Computed values

r²SCAN run on Ru3Ir (Pmm2) finished: theoretical density = 14.99 g/cm³, average nearest-neighbor distance ⟨dNN⟩ = 2.656 Å, a-axis length = 2.715 Å, lattice parameter b = 4.293 Å, unit cell dimension c = 4.709 Å, average distance from the Ir site to its 12 nearest neighbors = 2.689 Å
PBE run on CoAuCu (P3m1) finished: theoretical density = 12.66 g/cm³, average nearest-neighbor distance ⟨dNN⟩ = 2.588 Å, a-axis length = 2.733 Å, unit cell dimension c = 12.96 Å, average distance from the Au site to its 12 nearest neighbors = 2.744 Å
PBE run on yttrium indium nitride (YIn3N4) (Cmmm) finished: theoretical density = 7.537 g/cm³, average nearest-neighbor distance ⟨dNN⟩ = 2.351 Å, a-axis length = 6.704 Å, lattice parameter b = 9.460 Å, unit cell dimension c = 3.400 Å, average distance from the In site to its 6 nearest neighbors = 2.374 Å
PBEsol run on cubic TiBaO3, uniaxial strain ∥ [110]: +1.5% finished: theoretical density = 6.082 g/cm³, average nearest-neighbor distance ⟨dNN⟩ = 2.156 Å, shortest O–neighbor distance in the first coordination shell = 1.983 Å, distance from O to its farthest first-shell neighbor = 2.004 Å, average transverse strain = -0.330 %; vs lab value: unstrained TiBaO3 (cubic, Pm-3m): density = 6.02 g/cm³
PBE run on LiBiZrTiO6 (Cm) finished: theoretical density = 4.959 g/cm³, average nearest-neighbor distance ⟨dNN⟩ = 1.953 Å, a-axis length = 10.45 Å, lattice parameter b = 5.612 Å, unit cell dimension c = 5.528 Å, angle between the a and c axes of the conventional cell = 111.3 deg
PBE run on lonsdaleite-type Sn finished: theoretical density = 5.411 g/cm³, average nearest-neighbor distance ⟨dNN⟩ = 2.867 Å, a-axis length = 4.678 Å, unit cell dimension c = 7.688 Å, average distance from the Sn site to its 4 nearest neighbors = 2.871 Å; vs lab value: Sn (white tin, I41/amd): density = 7.3 g/cm³ (293 K)
PBE run on scandium ruthenium iron oxide (Sc2RuFeO6) (R3) finished: theoretical density = 5.074 g/cm³, average nearest-neighbor distance ⟨dNN⟩ = 2.022 Å, a-axis length = 5.225 Å, unit cell dimension c = 14.24 Å, average distance from the Sc site to its 6 nearest neighbors = 2.134 Å
PBEsol run on Fe4N (Pm-3m) finished: theoretical density = 7.783 g/cm³, average nearest-neighbor distance ⟨dNN⟩ = 2.003 Å, a-axis length = 3.700 Å, mean radius of the first coordination shell around the iron site = 2.361 Å; vs lab value: density = 7.21 g/cm³ (roaldite, γ'), a = 3.795 Å (antiperovskite, bulk)